HISS run on LiLuS2 (R-3m) finished: calculated band gap = 3.41 eV
HSE06 run on K2HOCl (P21/m), (010) face, 8.3 Å thick film finished: electron affinity = 1.01 eV
DSH run on YAlO3 (Pnma), Ta substituting for Y, 1 in 8 finished: calculated widest gap near the Fermi level = 4.248 eV, calculated gap between filled and empty levels = 3.819 eV, net spin moment of the cell = 2 μB, largest spin moment on one atom = 1.513 μB
HSE12s+SOC run on TaWO4 (Pmn21), (100) surface, 5.5 Å film finished: ionization energy = 4.49 eV
vdW-DF2 run on Cu4MnTe4 (I-42m), iodine incorporated on the tellurium sublattice, 1/16 substitution finished: density of states within about 0.4 eV of the Fermi level = 0.382 states/eV per atom, spin polarisation near the Fermi level = 52.97 %, net spin moment of the cell = 13.07 μB, largest spin moment on one atom = 3.550 μB
HSEsol run on MnIr4 (I4/m), (001) face, 5.7 Å thick film (remark: not the ground state; doubtful: it includes the strain energy of another functional's geometry) finished: surface energy = 3.23 J/m2
r2SCAN+D3(BJ)-ATM run on SiSSe (Cmmm), antimony incorporated on the silicon sublattice, 1/8 substitution finished: net spin moment of the cell = 1 μB, largest spin moment on one atom = 0.178 μB
r2SCAN+SOC run on Ti5Mo3N4 (Pmm2), Bi substituting for Mo (site 1 of 3), 1 in 6 (remark: doubtful: it includes the strain energy of another functional's geometry) finished: substitution energy = 3.98 eV
HSE06 run on lisiguangite (CuPtBiS3), (001) face, 18.7 Å thick film finished: ionization energy = 5.54 eV
rMS-RPBEl run on Mg5Rh6Sn (Cmmm), (010) face, 19.7 Å thick film (remark: doubtful: it includes the strain energy of another functional's geometry) finished: surface energy = 1.69 J/m2
HSE06 run on LaMn2BSi2 (P4/mmm), N substituting for B, 1 in 4 (remark: doubtful: it includes the strain energy of another functional's geometry) finished: substitution energy = -5.83 eV
HSE06 run on BaPb4Te2S3 (Imm2) finished: volume = 31.1 Å³/atom
HSE06 run on ReFeP, (010) surface slab, around 8 Å in thickness finished: calculated band gap = 0.00 eV
MS-PBEl run on NbMoSe3Te (Pmn21), free-standing 2D crystal, 2 layers thick (remark: doubtful) finished: work function = 5.44 eV
HSE06 run on RuSbAs (P21/c), (110) face, 12.4 Å thick film finished: electron affinity = 4.58 eV
r2SCAN run on Al4TiO8 (C2/m), zinc incorporated on the aluminum sublattice (4-fold site), 1/12 substitution finished: net spin moment of the cell = 1 μB, largest spin moment on one atom = 0.215 μB
HISS run on CsTlBr4 (P212121), selenium incorporated on the bromine sublattice (site 1 of 4), doped with 3.12% selenium finished: calculated widest gap near the Fermi level = 2.457 eV, calculated gap between filled and empty levels = 2.457 eV, net spin moment of the cell = 1 μB, largest spin moment on one atom = 0.621 μB
optB88-vdW run on BaRh2In (R-3m), (11-20) surface, 11.5 Å film (remark: doubtful: it includes the strain energy of another functional's geometry) finished: surface energy = 1.04 J/m2
PBEsol run on Sc2Rh3Ga (P-3m1), (10-10) face, 11.4 Å thick film finished: density of states within about 0.2 eV of the Fermi level = 0.458 states/eV per atom
rev-vdW-DF2 run on Bi4Sb2SeTe8 (Cm) (remark: doubtful: the gap is so narrow that the bands may be inverted) finished: mean electron mass = 0.09 m_e
r2SCAN run on BaPtN (P42/mmc), gold incorporated on the platinum sublattice, 1/8 substitution finished: density of states within about 0.4 eV of the Fermi level = 0.332 states/eV per atom
HSE06 run on In3GaAl3As7 (Imm2), neutral arsenic monovacancy (site 5 of 7), 28-atom supercell finished: calculated widest gap near the Fermi level = 0.362 eV, calculated gap between filled and empty levels = 0.000 eV
LDA run on YNbAsO (P4/nmm), (100) surface, 9.8 Å film finished: calculated band gap = 0.00 eV
HSE06 run on Ge5Si11 (Cm), neutral Si vacancy (site 7 of 11), 32-atom cell finished: calculated gap between filled and empty levels = 0.000 eV
v2-sregTM run on Mg4P6N12S (I-43m) finished: calculated widest gap near the Fermi level = 5.018 eV, calculated gap between filled and empty levels = 5.018 eV
PBEsol run on WCoPt2 (Cmcm) finished: net moment = 0.10 μB/atom
r2SCAN+SOC run on Nb2RhAl3 (P63/mmc), (10-10) face, 9.0 Å thick film finished: work function = 3.92 eV
HSE06 run on Cd5Hg2Se7 (P1), neutral mercury antisite on the cadmium site (site 3 of 5), 28-atom supercell finished: calculated widest gap near the Fermi level = 0.860 eV, calculated gap between filled and empty levels = 0.860 eV
rVV10 run on HgBi2 (P-3m1), (10-10) face, 3.9 Å thick film (remark: doubtful: it includes the strain energy of another functional's geometry) finished: surface energy = 0.46 J/m2
HSE06 run on TaW3Se6Te2 (P-6m2), iron incorporated on the tungsten sublattice (next to 3 Se and 3 Te), 1/9 substitution (remark: doubtful: the cells may be in different spin or electronic states, so their differences needn't come from the stated change) finished: density of states within about 0.4 eV of the Fermi level = 0.162 states/eV per atom, spin polarisation near the Fermi level = -61.21 %, net spin moment of the cell = 0.554 μB
HSE06 run on Sr3Ag2 (R-3) finished: density of states within about 0.4 eV of the Fermi level = 0.624 states/eV per atom
r2SCAN run on LiBa2AlS4 (P21/m), bromine incorporated on the sulfur sublattice (site 1 of 3), 1/16 substitution finished: calculated widest gap near the Fermi level = 2.752 eV, calculated gap between filled and empty levels = 0.000 eV